{"compound": "extra germanium atom in an interstitial position near the boundary between HfO2/SiO2 and the (001) face of Si0.75Ge0.25 strained to match silicon", "system": "7.0 Å into the Si0.75Ge0.25 from interface 4, the lower (001) face of Si0.75Ge0.25 against SiO2, bonded to 2 Ge + 4 Si at charge +2, bonded to 3 Si at charge -2", "method": "HSE06 hybrid DFT", "remark": "one site in one model; this method missed its lab check", "ET,vert(0→-1) − EV(Si0.75Ge0.25) [eV]": 0.99, "E_rel (q: 0 → -1, after the vertical transition) [eV]": 0.10, "ET,vert(-1→0) − EV(Si0.75Ge0.25) [eV]": 0.78, "E_rel (q: -1 → 0, after the vertical transition) [eV]": 0.11, "1D configuration coordinate offset ΔQ, charge states 0/-1 [amu^½ Å]": 2.6}
{"compound": "O_i near the SiO2/Si0.75Ge0.25(001) interface, Si0.75Ge0.25 coherently strained to Si", "system": "depth 1.7 Å in Si0.75Ge0.25 (interface 1), 3-fold Si coordination for q = +2, 2-fold for q = 0", "method": "HSE06 hybrid DFT", "remark": "one site in one model; one charge is only metastable; its rebonding leaves an atom further out short of a bond; this method missed its lab check; includes rebonding", "ET,vert(+1→0) − EV(Si0.75Ge0.25) [eV]": 0.21, "E_rel (q: +1 → 0, after the vertical transition) [eV]": 1.55, "1D configuration coordinate offset ΔQ, charge states +1/0 [amu^½ Å]": 8.4}